Simulation summary

Task: estimate the r2SCAN on HSE06 geometries result for Si on Al's site next to Zr on Al's site in alpha-Al2O3 (R-3c) (charge -1, spin 1/2, about C1 symmetry, nucleus: O with 2 Al at 1.73 to 1.74 Å and 1 Zr at 2.10 Å, 2.1 Å from the atom with the most spin) (remark: this charge is never the stable one; in a test radical the isotropic part was over 25% off the all-electron value).
Answer: ¹⁷O Fermi contact term -7.25 MHz and ¹⁷O dipolar hyperfine coupling T (A∥ = a_iso + 2T) -5.53 MHz

Task: estimate the r2SCAN on HSE06 geometries result for Al on Mg's site next to B on Mg's site in MgO (Fm-3m) (charge +1, spin 1/2, about Cs symmetry, nucleus: O with 1 Al at 1.91 Å and 4 Mg at 1.99 to 2.17 Å, 2.76 Å from the atom with the most spin, mean of 2 alike) (remark: in a test radical the isotropic part was over 25% off the all-electron value).
Answer: ¹⁷O Fermi contact term -43.9 MHz and ¹⁷O dipolar hyperfine coupling T (A∥ = a_iso + 2T) -4.61 MHz

Q: What does PBEsol on HSE06 geometries give for the Hᵢ–Ti_Hf center in ordered Hf₀.₅Zr₀.₅O₂ (Pc) (polar orthorhombic phase, Hf and Zr in alternate (001) planes, charge 0, spin 1/2, about C1 symmetry, nucleus: O with 1 Ti at 2.08 Å, 2 Zr at 2.12 to 2.23 Å and 1 Hf at 2.22 Å, 2.08 Å from the atom with the most spin)?
A: The ¹⁷O Fermi contact term is 2.66 MHz, the ¹⁷O dipolar hyperfine coupling T (A∥ = a_iso + 2T) is -1.69 MHz, the electric quadrupole interaction constant eQV_zz/h of O-17 is -1.29 MHz and the N↑ − N↓ in the atom's Voronoi cell is 0.008 electrons.

Q: What does DFT-HSE06 give for the Liᵢ–In_Hf center in monoclinic HfO₂ (charge +1, spin 1/2, about C1 symmetry, nucleus: O with 3 Hf at 2.04 to 2.12 Å, 2.78 Å from the atom with the most spin)?
A: The ¹⁷O Fermi contact term is -3.93 MHz, the ¹⁷O dipolar hyperfine coupling T (A∥ = a_iso + 2T) is -5.05 MHz, the electric quadrupole interaction constant eQV_zz/h of O-17 is 0.66 MHz, the asymmetry of the EFG tensor is 0.70, the N↑ − N↓ in the atom's Voronoi cell is 0.028 electrons and the site-projected net spin of s character (PAW sphere) is 0.001 electrons.

Task: estimate the DD-PBE0 on HSE06 geometries result for the Sr_Zr–C_O center in monoclinic ZrO₂ (charge -1, spin 1/2, on the O site with 3 Zr at a mean 2.09 Å, about C1 symmetry, nucleus: O with 3 Zr at 2.07 to 2.10 Å, 2.76 Å from the atom with the most spin).
Answer: ¹⁷O Fermi contact term -14.1 MHz, ¹⁷O dipolar hyperfine coupling T (A∥ = a_iso + 2T) -4.56 MHz and N↑ − N↓ in the atom's Voronoi cell 0.030 electrons

Task: estimate the DFT-HSE06 result for the Hᵢ–F_O center in hafnon (HfSiO₄) (charge +1, spin 1/2, about C1 symmetry, nucleus: O with 1 Si at 1.64 Å, 1 H at 1.82 Å and 2 Hf at 2.14 to 2.29 Å, 1.82 Å from the atom with the most spin) (remark: this charge is never the stable one).
Answer: ¹⁷O Fermi contact term -58.1 MHz, ¹⁷O dipolar hyperfine coupling T (A∥ = a_iso + 2T) -20.7 MHz, electric quadrupole interaction constant eQV_zz/h of O-17 -2.44 MHz, asymmetry of the EFG tensor 0.11, N↑ − N↓ in the atom's Voronoi cell 0.118 electrons and site-projected net spin of s character (PAW sphere) 0.007 electrons

Task: estimate the DFT-HSE06 result for Si on Ga's site next to Ti on Ga's site in β-Ga2O3 (C2/m) (charge +1, spin 1/2, on the Ga site with 4 O at a mean 1.84 Å and the Ga site with 6 O at a mean 2.00 Å, about Cs symmetry, nucleus: O with 1 Si at 1.65 Å and 1 Ti at 2.08 Å, 2.08 Å from the atom with the most spin).
Answer: ¹⁷O Fermi contact term 2.24 MHz, ¹⁷O dipolar hyperfine coupling T (A∥ = a_iso + 2T) -0.34 MHz, electric quadrupole interaction constant eQV_zz/h of O-17 -3.66 MHz, asymmetry of the EFG tensor 0.11, N↑ − N↓ in the atom's Voronoi cell -0.001 electrons and net p-electron spin within the atom's projector augmented-wave sphere -0.005 electrons

Task: estimate the PBEsol on HSE06 geometries result for the point defect Hg_Ge in argutite (GeO₂) (charge +1, spin 1/2, about D2h symmetry, nucleus: O with 2 Ge at 1.83 Å and 1 Hg at 2.08 Å, 2.08 Å from the atom with the most spin, mean of 2 alike).
Answer: ¹⁷O Fermi contact term -76.4 MHz, ¹⁷O dipolar hyperfine coupling T (A∥ = a_iso + 2T) -33.6 MHz, electric quadrupole interaction constant eQV_zz/h of O-17 8.96 MHz and N↑ − N↓ in the atom's Voronoi cell 0.202 electrons